iPrOH adsorbed on bare Mo(110), coverage 0.89 × 10¹⁴ cm⁻², molecular state by r²SCAN+rVV10 -> shortest interfacial O-Mo bond, adsorbate O to substrate Mo 2.35 angstrom, largest change in d(C–O) from the free to the adsorbed molecule 0.058 angstrom, largest change in d(O–H) from the free to the adsorbed molecule 0.013 angstrom, largest-magnitude change in C-C bond length on adsorption (signed) -0.012 angstrom